We ran PET-OMat-S (machine-learned potential) on a Ta atom occupying a Np lattice site in NpSi3 (P4/mmm) (1-in-8 replacement) and found that its substitution energy is 1.7 eV.
When the Na2TiTeO6 (11-20) surface (R-3) (8.1-Å-thick slab) is calculated with HISS, the ionization potential is 8.5 eV.
When an As atom occupying a N lattice site in RbVN2 (Fd-3m) (1-in-16 replacement) is calculated with SOGGA (remark: doubtful: the cell's symmetry or starting geometry may have kept it from a lower structure), the substitution energy is 2.1 eV.
When the (100) surface of HfWS4 (P21) (5.6 Å film) is calculated with PET-MAD-S 1.6 (machine-learned potential), the surface energy is 0.0 J/m².
We ran DFT (r2SCAN) on a neutral Li vacancy in LiCaSb (Pnma) (24-atom cell) and found that its mean outward shift of the defect site's first shell of neighbours is 0.038 Å and its largest shift of a host atom is 0.227 Å.
When a neutral Si vacancy in MoGeSi (P4/nmm) (24-atom cell, μ_i = μ_i(pure element)) is calculated with DFT (LDA) (remark: doubtful: it includes the strain energy of another functional's geometry), the defect formation energy is 2.9 eV.
We ran DFT (r2SCAN) on the (110) surface of GdPtSi (I41md) (4.3 Å film) and found that its net moment is 2.5 μB per atom.
When ordered Nb0.5Ta0.5W (Immm) is calculated with DFT (r2SCAN), the bulk modulus is 250 GPa.
When MnFe5Pd2 (Pmmm) is calculated with DFT (r2SCAN), the density of states within about 0.4 eV of the Fermi level is 0.667 states/eV per atom, the spin polarisation near the Fermi level is -59.29 % and the largest spin moment on one atom is 3.885 μB.
When ordered Ga0.2Al0.8P0.4Sb0.6 (Cm) is calculated with hybrid DFT (HSE06), the shortest distance between two atoms is 2.381 Å.
When InAuNiSn (C2/m) is calculated with DFT-PBEsol, the lowest optical phonon at the zone centre (negative if imaginary) is 57.82 cm⁻¹.
When the LiBaGaP2 (110) surface (C2/m) (7.6-Å-thick slab) is calculated with GAM, the ionization potential is 4.0 eV.
We ran r²SCAN+rVV10 on PbSe (lead(II) selenide) (C2/m) and found that its shear modulus (Hill average) is 12.26 GPa, its Young's modulus (Hill average) is 31.29 GPa and its Poisson's ratio (Hill average) is 0.277. Experiment gives PbSe (Fm-3m) a shear modulus of 25.4 GPa, a Young's modulus of 65.2 GPa (300 K, from measured sound speeds, ultrasonic pulse-echo) and a Poisson's ratio of 0.27 (polycrystal).
When the BiGaSe3 (010) surface (P2_1/m) (15.6-Å-thick slab) is calculated with DFT-PBEsol (remark: doubtful: the cells may differ in a second way, such as a distortion that only some of them made, so their differences needn't come from the stated change), the electron affinity is 4.3 eV.
We ran DFT-PBEsol on the SrH2PbO2Br2 (010) surface (Cm) (6.0-Å-thick slab) and found that its electron affinity is 2.3 eV.
When a Cr atom occupying a Ta lattice site (6-fold site) in epsilon-tantalum mononitride (P-62m) (doped with 11.1% chromium) is calculated with DFT (r2SCAN) (remark: doubtful: the cells may differ in a second way, such as a distortion that only some of them made, so their differences needn't come from the stated change), the mean distance from the doped site to its 6 nearest neighbours is 2.163 Å.